[r2SCAN+rVV10//rev-vdW-DF2] reaction Rh(acac)3* → Rh(CH3C(O)CHC(CH2)O)(acac)2* + H* on Rh(111) precovered with 5.1 H per nm², 1.57 nm² cell, acac: acetylacetonate (remark: the same calculation in rev-vdW-DF2 missed its lab check on clean surfaces' barriers; any barrier to entering the layer is left out; the slab's lower magnetic state isn't used): saddle-point energy with respect to the gaseous reactant = -2.82 eV
[r2SCAN+rVV10] α-cristobalite SiO2(101) with 4.9 single silanols per nm², reaction O-Hf(NEt2)3* → O-Hf(NEt2)(NEtCHMe)* + HNEt2 (hydrogen transfer between ligands; following O-H* + Hf(NEt2)4 → O-Hf(NEt2)3* + HNEt2; the grafted Hf is bonded to one O and one OH of the surface), 1.63 nm² cell: Bader charge of the reacting Hf atom at the transition state = 2.50 e, Bader charge of the reacting C atom at the transition state = 0.00 e, Bader charge of the reacting H atom at the transition state = 0.30 e, Bader charge of the reacting N atom at the transition state = -1.23 e
[HSE06 hybrid DFT] InGaZnO4 (IGZO) (P2/m), Pt substitutional on Ga, Ga and Zn ordered in rows, charge 0, spin 1/2, about Cs symmetry, nucleus: Zn with 4 O at 1.98 to 2.01 Å, 3.11 Å from the atom with the most spin, mean of 2 alike (remark: the isotropic part lacks core polarization): smallest-magnitude principal value of the ⁶⁷Zn hyperfine tensor = -4.87 MHz, intermediate-magnitude principal value of the ⁶⁷Zn hyperfine tensor = -5.31 MHz, largest-magnitude principal value of the ⁶⁷Zn hyperfine tensor = -7.46 MHz
[r2SCAN+rVV10] otherwise H-saturated Si(110), reaction AsCl3(g) → AsCl2* + Cl* (dissociative adsorption) at two bonded surface atoms (bare Si and bare Si), 1.25 nm² slab cell (remark: this method missed its lab check on barriers; no saddle was found; the barrier from the intact adsorbed state is unknown): forward barrier from the beginning of the reaction path = 0.00 eV